DFT results

r2SCAN run on L10 PdMn (P4/mmm, tetragonal) finished: percentage of the positive CTE contribution offset by negative-Grüneisen modes at 300 K (r2SCAN) = 0.00 %, orientationally averaged coefficient of linear thermal expansion α_L at 300 K from fully quasiharmonic r²SCAN calculations = 13.7 ppm/K
r2SCAN run on Gd₂SrO₄ (Pnma, orthorhombic) finished: percentage of the positive CTE contribution offset by negative-Grüneisen modes at 300 K (r2SCAN) = 0.00 %, orientationally averaged coefficient of linear thermal expansion α_L at 300 K from fully quasiharmonic r²SCAN calculations = 11.7 ppm/K
r2SCAN run on GaCo₂Zr₂ (Immm, orthorhombic) finished: percentage of the positive CTE contribution offset by negative-Grüneisen modes at 300 K (r2SCAN) = 0.00 %, orientationally averaged coefficient of linear thermal expansion α_L at 300 K from fully quasiharmonic r²SCAN calculations = 9.8 ppm/K
r2SCAN run on MoTa₅ (P4/mmm, tetragonal) finished: percentage of the positive CTE contribution offset by negative-Grüneisen modes at 300 K (r2SCAN) = 0.00 %, orientationally averaged coefficient of linear thermal expansion α_L at 300 K from fully quasiharmonic r²SCAN calculations = 6.6 ppm/K, tensile modulus × squared mean CLTE (300 K, r2SCAN) = 6.94 J/(m³ K²)
r2SCAN run on Sc2SnC (P63/mmc) finished: percentage of the positive CTE contribution offset by negative-Grüneisen modes at 300 K (r2SCAN) = 0.00 %, orientationally averaged coefficient of linear thermal expansion α_L at 300 K from fully quasiharmonic r²SCAN calculations = 10.8 ppm/K
r2SCAN run on ordered ZrGe₀.₂₅Si₀.₇₅ (P2₁/m, monoclinic) finished: percentage of the positive CTE contribution offset by negative-Grüneisen modes at 300 K (r2SCAN) = 0.00 %, orientationally averaged coefficient of linear thermal expansion α_L at 300 K from fully quasiharmonic r²SCAN calculations = 8.2 ppm/K
r2SCAN run on epsilon-cobalt monosilicide finished: percentage of the positive CTE contribution offset by negative-Grüneisen modes at 300 K (r2SCAN) = 0.00 %, orientationally averaged coefficient of linear thermal expansion α_L at 300 K from fully quasiharmonic r²SCAN calculations = 9.0 ppm/K; vs experiment: linear thermal expansion coefficient = 11.1 10⁻⁶/K (293 to 1073 K)
r2SCAN run on MgTa2N3 (P63/mcm) finished: percentage of the positive CTE contribution offset by negative-Grüneisen modes at 300 K (r2SCAN) = 0.00 %, orientationally averaged coefficient of linear thermal expansion α_L at 300 K from fully quasiharmonic r²SCAN calculations = 5.8 ppm/K
r2SCAN run on ordered Sn₀.₇₅Ge₀.₂₅O₂ (Immm, orthorhombic) finished: percentage of the positive CTE contribution offset by negative-Grüneisen modes at 300 K (r2SCAN) = 5 %, orientationally averaged coefficient of linear thermal expansion α_L at 300 K from fully quasiharmonic r²SCAN calculations = 4.5 ppm/K, r2SCAN linear thermal expansion coefficient (LTEC) along the direction of maximum expansion at 300 K = 5.2 ppm/K, lowest principal thermal expansivity at 300 K from r²SCAN = 3.5 ppm/K, lowest axial thermal expansivity at 300 K from DFT with the r2SCAN functional = 3.5 ppm/K
r2SCAN run on Mg₂₃Sr₆ (Fm3̄m, cubic) finished: percentage of the positive CTE contribution offset by negative-Grüneisen modes at 300 K (r2SCAN) = 0.00 %, orientationally averaged coefficient of linear thermal expansion α_L at 300 K from fully quasiharmonic r²SCAN calculations = 22.0 ppm/K, high-temperature α_V·B_T (r2SCAN estimate) = 1.80 MPa/K
r2SCAN run on yttrium dodecaboride (Fm3̄m, cubic) finished: percentage of the positive CTE contribution offset by negative-Grüneisen modes at 300 K (r2SCAN) = 2 %, orientationally averaged coefficient of linear thermal expansion α_L at 300 K from fully quasiharmonic r²SCAN calculations = 3.9 ppm/K, thermal pressure slope ΔP_th/ΔT from 300 to 1000 K (r2SCAN) = 4.14 MPa/K; vs experiment: linear thermal expansion coefficient = 6.6 10⁻⁶/K
r2SCAN run on orthorhombic yttrium orthoaluminate finished: percentage of the positive CTE contribution offset by negative-Grüneisen modes at 300 K (r2SCAN) = 0.00 %, orientationally averaged coefficient of linear thermal expansion α_L at 300 K from fully quasiharmonic r²SCAN calculations = 7.1 ppm/K, r2SCAN mismatch in average coefficient of linear thermal expansion over 300–1000 K against a target of 5 × 10⁻⁶/K = 3.68 ppm/K; vs experiment: linear thermal expansion coefficient = 9 10⁻⁶/K (perovskite, single crystal)